Formula	Space group	Case	Functional	Remark	Result
NiSi2	Fm-3m	(111) surface, 15.6 Å film	DFT (PBEsol)	-	average nearest-neighbour interatomic distance 2.316 Å; distance between the top and bottom atomic planes of the slab 13.79 Å; shortest interatomic distance 2.293 Å
Ag	Fm-3m	(111) surface, 21.5 Å film	DFT (PBE)	-	average nearest-neighbour interatomic distance 2.916 Å; distance between the top and bottom atomic planes of the slab 19.02 Å; shortest interatomic distance 2.911 Å
VRu₃Zr₃Si₂	P-62m	(10-10)-oriented surface, slab thickness = 22.9 Å	DFT (PBE)	-	average nearest-neighbour interatomic distance 2.598 Å; distance between the top and bottom atomic planes of the slab 21.87 Å; shortest interatomic distance 2.483 Å
Bi₄SeTe₅	P2/m	2D sheet, number of layers: 2	PBE+D3(BJ)	-	average nearest-neighbour interatomic distance 3.066 Å; vertical distance between the top and bottom atoms 17.62 Å; mean interlayer distance 10.08 Å
Ti5AlI2	I4/mmm	sheet, 1 layer	PBE+D3(BJ)	-	average nearest-neighbour interatomic distance 2.794 Å; vertical distance between the top and bottom atoms 8.304 Å; lattice constant a 3.907 Å
Al₃Sb₂P	I-4m2	(1 0 0)-oriented surface, slab thickness = 4.2 Å	DFT (PBE)	-	average nearest-neighbour interatomic distance 2.486 Å; distance between the top and bottom atomic planes of the slab 3.893 Å; shortest interatomic distance 2.297 Å
Heusler Ni2MnSn	Fm-3m	(110) surface, 6.4 Å film	DFT (PBE)	-	average nearest-neighbour interatomic distance 2.552 Å; distance between the top and bottom atomic planes of the slab 4.717 Å; shortest interatomic distance 2.490 Å
In4Ga2Se5S	Cm	sheet, 1 layer	PBE+D3(BJ)	-	average nearest-neighbour interatomic distance 2.531 Å; vertical distance between the top and bottom atoms 5.369 Å; lattice constant a 3.905 Å; lattice parameter b 20.30 Å
fcc Pd	-	(1 1 0)-oriented surface, slab thickness = 11.0 Å	DFT (PBEsol)	-	average nearest-neighbour interatomic distance 2.682 Å; distance between the top and bottom atomic planes of the slab 9.414 Å; shortest interatomic distance 2.661 Å
Re₂N	P6₃/mmc	(10-10)-oriented surface, slab thickness = 5.0 Å	DFT (PBE)	-	average nearest-neighbour interatomic distance 2.101 Å; distance between the top and bottom atomic planes of the slab 4.399 Å; shortest interatomic distance 2.098 Å
beta-FeP4	C2/c	(001) surface, 13.7 Å film	DFT (PBEsol)	doubtful	average nearest-neighbour interatomic distance 2.176 Å; distance between the top and bottom atomic planes of the slab 11.85 Å; shortest interatomic distance 2.076 Å
SnCuAg₂	Pmn2₁	(1 0 0)-oriented surface, slab thickness = 9.2 Å	DFT (PBEsol)	-	average nearest-neighbour interatomic distance 2.772 Å; distance between the top and bottom atomic planes of the slab 7.123 Å; shortest interatomic distance 2.676 Å